First-principles data

- the reaction MoO2(C2H4)F* → MoO2F* + C2H4* on Mo(110): rev-vdW-DF2 (remark: this method puts whole depositions too far uphill) ΔrE for separately adsorbed species -0.21 eV
- SiHCl_ad → SiCl_ad + H_ad on RhSi(011) (MnP-type, Si-terminated, axes b < a < c): optB88-vdW//rev-vdW-DF2 (remark: not checked against measurements) ΔrE for separately adsorbed species 0.06 eV